DFT results

Ag2Zn2Fe(PO4)3 (Cc, no. 9)
functional: GGA-PBEsol
formation energy per atom: -1.7 eV/atom

Nd7Cu8O16 (I4/mmm, no. 139)
functional: r²SCAN
crystal density: 7.22 g/cm^3
formation energy with respect to competing phases: 167 meV/atom
N(EF): 0.17 per eV per atom

LiNbTe2 (P63/mmc, no. 194)
functional: r²SCAN
formation energy per atom: -0.8 eV/atom

ZnBeTe2 (P-4m2, no. 115)
functional: HSE
calculated minimum vertical gap between the valence and conduction bands: 2.79 eV

Mn5FeGa2 (P-4m2, no. 115)
functional: r²SCAN
atomic volume: 13 Å³/atom

SrTa4O8 (Cm)
functional: r²SCAN
bulk modulus K: 187 GPa

HgCd2SeS2 (I-4m2)
functional: HSE
calculated minimum vertical gap between the valence and conduction bands: 1.30 eV

PbSn7O16 (Fmmm), wavelength: 355, thickness: 2000, diameter: 50, bias: 3, gap: HSE06, bands: semilocal
functional: a photodiode's simulation (drift-diffusion, with HSE06's gap and AMSET on r2SCAN's bands)
photodiode f_3dB: 10.32 GHz
photodiode quantum efficiency (QE) at 355 nm: 100 %
bandwidth-efficiency product (BEP): 10.32 GHz
J_sat: 707.4 A/cm²

Bi2TiO5 (Pnma, no. 62)
functional: r²SCAN
crystal density: 7.44 g/cm^3
formation energy with respect to competing phases: 20 meV/atom
atomisation energy per atom: 4.99 eV/atom

LaCuZnAs2 (P3m1, no. 156), (11-20) facet
functional: r²SCAN
E_surf: 0.8 J/m²

β-Sn, (001) facet
functional: r²SCAN
E_surf: 0.5 J/m²
experiment: Sn (I41/amd): mean surface energy = 0.68 J/m² (polycrystal)

CuCd2GaTe4 (I-4, no. 82)
functional: HSE
calculated Eg: 1.3 eV

HgGaAlSiAs4 (P222), (010) surface
functional: r²SCAN
E_surf: 0.7 J/m²

SrWSiN4 (P63)
functional: r²SCAN
electronic contribution to the dielectric constant from r2SCAN: 4.96

Ta2Ni3Si (P63/mmc), (10-10) surface
functional: r²SCAN
E_surf: 2.9 J/m²

MgCo2O4 (Fd-3m), temperature: 300
functional: r²SCAN
c-axis lattice thermal conductivity at 300 K from the Boltzmann transport equation with r2SCAN: 64.28 W/m-K